| compound | case | theory | remark | result |
|---|---|---|---|---|
| amorphous In-Zn oxide (In:Zn = 1:3) | O atom (bonded to 4 Zn; 2.56 Å from the defect) at interstitial H (charge -1; as H on metal; nearest metals Zn at 1.7 Å, Zn at 1.7 Å, Zn at 2.5 Å, Zn at 2.7 Å and Zn at 2.8 Å) | LAK on r2SCAN geometries | such values missed their lab check; a learned potential made the glass; usually not the lowest form at this charge | ¹⁷O NMR quadrupolar coupling parameter C_Q 2.28 MHz |
| (111) face of TiN with a full O adlayer, one-third H-capped, occupying the positions of the missing next N layer | F atom (bonded to Hf; accepting an H bond from O; one of 3 alike) of intact adsorbed HfF4, coverage 1.08 per nm² | PBEsol ΔSCF on r2SCAN+rVV10 geometries | not checked against measurements; an idealized termination | F 1s binding energy shift relative to F bonded to Hf in gas-phase HfF$_{4}$ (work function of the adsorbate-free surface added) -3.04 eV |